Calculated properties

According to r²SCAN+rVV10, neptunium iodide (NpI5) in P-1 has a number of 6d electrons per neptunium atom in filled states of 2.4, a number of 5f electrons per neptunium atom in filled states of 4.0, a band center ε_5f − E_VBM of occupied Np states of -1.13 eV, a number of 5p electrons per iodine atom in filled states of 5.1 and a band center ε_5p − E_VBM of occupied I states of -1.72 eV. According to r²SCAN+rVV10, Na2Mg(SO3)2·2H2O in P-1 has a second-order elastic constant C45 of 2.4 GPa, a second-order elastic constant C46 of 0.8 GPa and a second-order elastic constant C56 of -1.4 GPa. At the HSE06 level, rubidium actinium palladium oxide (RbAcPd6O8) in Pm-3 shows a calculated direct band gap of 0.36 eV, a calculated electronic band gap Eg with SOC included of 0.29 eV and a calculated SOC-corrected minimum direct gap of 0.29 eV. According to r²SCAN, Sc4C2BiAs in P-6m2 has a N(EF) of 0.26 per eV per atom. According to r²SCAN+rVV10, Ti2At3Cl3 in P-62m has a magnetic moment per atom of 0.00 μB per atom. According to HSE06, strontium protactinium uranium sulfide (SrPaUS6) in P-31c has a calculated direct band gap of 2.45 eV. According to r²SCAN, U2Mn12P7 in P-6 has a Fermi-level DOS including spin-orbit effects of 0.65 per eV per atom. At the r²SCAN+U shifted to the HSE06 gap level, K2Cr(CO3)(PO4) in P21/m shows a refractive index along the b axis at 589 nm of 1.58, a refractive index n for 589 nm light polarised nearly normal to the b–c plane of 1.61 and a refractive index n for 589 nm light polarised at 5° to the c axis of 1.68. At the r²SCAN level, intermetallic CoPtSn4 in R-3m shows a bulk modulus of 107 GPa. According to r²SCAN+rVV10 shifted to the HSE06 gap, magnesium mercury tin phosphide (MgHgSn2P4) in I-4 has a refractive index at 589 nm (E ⊥ c) of 3.75 and an index of refraction along c at a wavelength of 589 nm of 3.76. According to r²SCAN, rubidium silver fluoride (Rb3Ag2F6) in I4/mmm has a PDOS(EF) of silver 4d orbitals per eV per atom of Ag of 0.50 and a PDOS(EF) of fluorine 2p orbitals per eV per atom of F of 0.10. According to r²SCAN+U, LiFe2OF5 in Pc has an electron effective mass perpendicular to the ab plane of 31 m_e.